formula, space group, system, functional, remark, result
CdSbP, #156, -, sX-LDA, -, DOS near EF (about ±0.2 eV) 0.307 states/eV per atom
PtMgZnSb, #216, -, HSE06, -, computed bandgap 0.0 eV
MgScPdCu, F-43m, -, HSE06, -, computed bandgap 0.0 eV
ordered Rb0.5K0.5NbO3, #160, -, MACE-MPA-0 (machine-learned potential), -, lowest optical phonon frequency at Γ (imaginary shown as negative) 133.4 cm-1
InSc2Y3N6, #65, -, r2SCAN, -, mh* (harmonic average over directions) 0.365 m_0; polycrystalline shear modulus in the Voigt-Reuss-Hill approximation 127.7 GPa; VRH Young's modulus 309.4 GPa; VRH Poisson's ratio 0.211; longitudinal sound speed in the polycrystalline material 7.790 km s⁻¹
ZrTaNb2N4, P3m1, -, PBEsol, -, DOS near EF (about ±0.2 eV) 0.206 states/eV per atom; polycrystalline shear modulus in the Voigt-Reuss-Hill approximation 200.7 GPa; VRH Young's modulus 499.3 GPa; c11 604.4 GPa; c12 199.3 GPa; c13 166.3 GPa
ordered Hf0.5Zr0.5W2, #216, -, HSE06, -, ΔHf -0.1 eV atom⁻¹
NiCoV10, #12, -, HSEsol, -, DOS near EF (about ±0.4 eV) 0.756 states/eV per atom
ordered In1.5Al0.5S3, #146, -, r2SCAN, -, unit-cell parameter a 6.462 Å; lattice parameter c 17.36 Å; density 4.473 g cm⁻³; ⟨dNN⟩ 2.476 Å
GaZn3La4, #166, -, r2SCAN, -, computed bandgap 0.0 eV
MgHfAu2, Fm-3m, on the lattice of MgHfPd2, SOGGA, without LO-TO splitting, ω_max(Γ) 287 cm-1
LiAg2SO4F, P-42m, -, HSE06, -, volume per atom 13 Å³/atom
ordered Mg0.5Cd0.25Zn0.25Se, #121, -, r2SCAN, -, volume per atom 26 Å³/atom
Pb3Sn2Se2Te3, #160, -, PBEsol0, -, computed minimum direct band gap 0.950 eV
Al3WTi2, #166, -, SevenNet-l3i5 (machine-learned potential), -, c44 61.23 GPa; VRH Poisson's ratio 0.272; longitudinal sound speed in the polycrystalline material 5.475 km s⁻¹; polycrystalline transverse sound velocity 3.065 km s⁻¹; elastic-constant Debye temperature TD 399.9 K
B2Al2P3As, P3m1, -, LDA, -, volume per atom 16 Å³/atom
Rb2PI5, #107, -, HISS, -, elastic-constant Debye temperature TD 105.1 K
ordered Hg0.2Zn0.8Te, #160, -1.5% uniaxial strain parallel to [1-100], MACE-MPA-0 (machine-learned potential), without LO-TO splitting, ω_max(Γ) 178 cm-1
Pt4AlTa, #216, -, HSE06, -, DOS near EF (about ±0.2 eV) 0.395 states/eV per atom
ordered Mg0.5Hg0.5Se, #115, "+3.6% (001) biaxial strain, out-of-plane dimension fixed", r2SCAN, -, computed bandgap 0.9 eV
BiInCu, #186, -, r2SCAN, -, DOS near EF (about ±0.2 eV) 0.438 states/eV per atom
HP-SnPdLa, -, -, r2SCAN, -, volume per atom 24 Å³/atom
CaCsBr2Cl, #65, -, evGW0@r2SCAN, -, computed bandgap 7.5 eV
CeSH, #194, at the lattice parameters of CeSeH, LDA, -, DOS near EF (about ±0.2 eV) 2.452 states/eV per atom; spin polarization near the Fermi level 92.44 %; maximum atom-resolved spin moment 0.893 Bohr magnetons